DFT results

gas-phase reaction SiH3(NHEt) → SiH3 + NHEt by r²SCAN-D4//PBE0-D3(BJ) (remark: not checked against measurements) → bond dissociation enthalpy, ΔH_298 366.5 kJ/mol
the gas-phase reaction AlMe2(OAc) → AlMe2 + OAc by ωB97M(2)//PBE0-D3(BJ) (remark: not checked against measurements) → bond dissociation enthalpy, ΔH_298 589.6 kJ/mol
gas-phase reaction Al(NH2)2(NMe2) → Al(NH2)2 + NMe2 by ωB97M-V//PBE0-D3(BJ) (remark: not checked against measurements) → bond dissociation enthalpy, ΔH_298 395.5 kJ/mol, Gibbs free energy of reaction at 298 K and 1 bar 342 kJ/mol, Gibbs free energy of reaction at 500 K and 1 bar 305 kJ/mol, Gibbs free energy of reaction at 700 K and 1 bar 269 kJ/mol
gas-phase reaction SnCl2(OH)2 → SnCl(OH)2 + Cl by PBE0-D3(BJ) → bond dissociation enthalpy, ΔH_298 351.9 kJ/mol, molar reaction entropy Δ_rS_m at 298 K and 1 bar 132 J/(mol K)
gas-phase reaction AlH2 → AlH + H by ωB97M-V//PBE0-D3(BJ) (remark: not checked against measurements) → bond dissociation enthalpy, ΔH_298 192.3 kJ/mol, Gibbs free energy of reaction at 298 K and 1 bar 166 kJ/mol, Gibbs free energy of reaction at 500 K and 1 bar 147 kJ/mol, Gibbs free energy of reaction at 700 K and 1 bar 128 kJ/mol
gas-phase reaction Zr(MeCp)I3 → Zr(MeCp)I2 + I by CCSD(T)//PBE0-D3(BJ) (remark: not checked against measurements) → bond dissociation enthalpy, ΔH_298 318.4 kJ/mol
gas-phase reaction SnMe(OH)3 → SnMe(OH)2 + OH by PBE0-D3(BJ) (remark: not checked against measurements) → bond dissociation enthalpy, ΔH_298 370.7 kJ/mol, molar reaction entropy Δ_rS_m at 298 K and 1 bar 162 J/(mol K)
gas-phase reaction VBr3 → VBr2 + Br by ωB97M(2)//PBE0-D3(BJ) (remark: the program warned about an electronic state) → bond dissociation enthalpy, ΔH_298 283.6 kJ/mol
gas-phase reaction ScI2 → ScI + I by PBE0-D3(BJ) (remark: not checked against measurements; a ground state's spin is unsure) → bond dissociation enthalpy, ΔH_298 362.2 kJ/mol, molar reaction entropy Δ_rS_m at 298 K and 1 bar 99 J/(mol K)
the gas-phase reaction Te(NEtMe)2 → Te(NEtMe) + NEtMe by r²SCAN-D4//PBE0-D3(BJ) (remark: not checked against measurements) → bond dissociation enthalpy, ΔH_298 145.8 kJ/mol
the gas-phase reaction InH2(NEtMe) → InH2 + NEtMe by PBE0-D3(BJ) (remark: not checked against measurements) → bond dissociation enthalpy, ΔH_298 251.2 kJ/mol, molar reaction entropy Δ_rS_m at 298 K and 1 bar 178 J/(mol K)
gas-phase reaction Co(CO)2(NO)(PH3) → Co(CO)(NO)(PH3) + CO by ωB97M-V//PBE0-D3(BJ) (remark: this method missed its lab check; the functionals disagree widely; spin-contaminated) → bond dissociation enthalpy, ΔH_298 118.2 kJ/mol, Gibbs free energy of reaction at 298 K and 1 bar 69 kJ/mol, Gibbs free energy of reaction at 500 K and 1 bar 35 kJ/mol, Gibbs free energy of reaction at 700 K and 1 bar 1 kJ/mol